First-principles data

B2GP-PLYP-D3(BJ)//ωB97X-D3(BJ) run on electron-induced dipolar dissociation of gaseous TiBr4 into Br⁻ and TiBr3⁺ (remark: not checked against measurements) finished: thermochemical threshold energy at 0 K = 8.61 eV
B2GP-PLYP-D3(BJ)//ωB97X-D3(BJ) run on gaseous Fe(OH), name: hydroxoiron (remark: not checked against measurements) finished: anion vertical detachment energy = 1.15 eV
PBE0-D3(BJ)//ωB97X-D3(BJ) run on gaseous Se(CF3)Cl, name: chloro(trifluoromethyl)selenium (remark: not checked against measurements) finished: vertical ionization energy = 9.75 eV, adiabatic ionization energy = 9.49 eV, vertical electron affinity = 0.72 eV, adiabatic electron affinity = 2.09 eV, anion vertical detachment energy = 3.50 eV
ωB97X-D3(BJ) run on gaseous Co(CO)(NO)(N2)⁺, doublet, cation of: carbonyl(dinitrogen)(nitrosyl)cobalt finished: Co-C distance = 1.958 Å, shortest Co-N distance (center to ligand) = 1.787 Å, longest Co-N distance (center to ligand) = 2.045 Å, smallest C-Co-N angle = 101 degrees, largest C-Co-N angle = 127 degrees, N-Co-N angle = 132 degrees
HSE06+D3(BJ)//r2SCAN+rVV10 run on a 4-atom Mn cluster on monolayer h-BN, unreacted with the surface (remark: the same calculation in r2SCAN+rVV10 missed its lab check; the flat form may be barely stable, or a saddle; its magnetic state differs between methods) finished: energy of the heaped or upright form less the flat-lying form = -0.73 eV
optB88-vdW//r2SCAN+rVV10 run on pristine Mo(110), reaction Si(nPr)(OMe)3 → SiC5H13O2* + CH2O* + H* (in which further bonds part too; Si(nPr)(OMe)3 = trimethoxy(propyl)silane), surface cell area 1.12 nm² (remark: r2SCAN+rVV10 missed its lab check on barriers; the adsorbed molecule has a nearly broken bond) finished: activation barrier (from the adsorbed state) = 0.47 eV
rev-vdW-DF2//r2SCAN+rVV10 run on amorphous MoO3 with 4.1 OH/nm² (model of the native oxide on Mo), reaction O-H* + MoCl5 → O-MoCl4* + HCl at a full inhibitor layer of 3-hexyne (bound by hexyne + H* → C6H11*; 2.7 per nm²), surface cell area 1.46 nm² (remark: not checked against measurements; a higher saddle may lie on the way; from a constrained structure, not a true saddle; one patch of a glass that a learned potential made; the products lie above the transition state) finished: transition-state energy (relative to the separated reactants) = 0.06 eV, shift of the transition-state energy by the inhibitor (inhibited less uninhibited surface, each at its best site) = 0.27 eV
a collision-limit estimate on PBE0-D3(BJ) with Lindemann falloff run on gas-phase reaction WO2I → WO2 + I (remark: not checked against measurements) finished: log10 of an upper bound on the rate constant in s⁻¹ (300 °C, in 100 Pa of N2) = -17.8
LAK on r2SCAN geometries run on a-In–Ga–Zn–O with cation ratio In:Ga:Zn = 2:1:2, Zn atom (bonded to 4 O at 1.91 to 2.00 Å), pristine structure from quench run 1 (remark: such values missed their lab check; a learned potential made the glass) finished: quadrupole coupling C_Q of ⁶⁷Zn = -18.2 MHz
optB88-vdW//rev-vdW-DF2 run on SiH2Cl_ads → SiH2_ads + Cl_ads on silicon-terminated NbSi2(10-12) (remark: the same calculation in rev-vdW-DF2 missed its lab check) finished: activation barrier from the adsorbed reactant = 0.14 eV
HSE06 on r2SCAN geometries run on amorphous In-Ga-Zn oxide (In:Ga:Zn = 2:1:1), Zn atom (bonded to 3 O; to 4 O without the defect; 2.71 Å from the defect) at interstitial H (charge -1; as a hydroxyl; nearest metals In at 2.5 Å, In at 2.7 Å, Zn at 2.7 Å, In at 2.8 Å and Ga at 3.0 Å) (remark: such values missed their lab check; a learned potential made the glass; metals trap two of the electrons, and in HSE06 such forms are almost never as stable as charge +1; includes a lasting rearrangement of the glass) finished: quadrupole coupling C_Q of ⁶⁷Zn = 47.2 MHz
ωB97M-V//ωB97X-D3(BJ) run on pre-reactive complex of the abstraction GeCl2 + H → GeCl + HCl in the gas phase, spin multiplicity 2 (remark: not checked against measurements) finished: enthalpy at 298 K relative to the separated reactants = -138.7 kJ/mol